Computed values

Within r2SCAN+rVV10, the reaction Zn(OCH3)2* + 2 H* (on O) → Zn vacancy holding 2 H + Zn(OCH3)2(g) at a top Zn atom (originally bonded to 3 O) on ZnO(10-10) (wurtzite, P6_3mc, bare surface) (simulation cell with a 1.34 nm² cross-section parallel to the surface) (remark: not checked against measurements) is found to have a ΔE_des of the etch product of 3.78 eV.

Within r2SCAN+rVV10, the reaction NiH* + Cl* → Ni vacancy + NiHCl(g) at a top Ni atom (originally bonded to 5 Cl) on NiCl2(10-14) (simulation cell with a 1.44 nm² cross-section parallel to the surface) (remark: not checked against measurements; a state may be metastable) is found to have a ΔE_des of the etch product of 3.08 eV.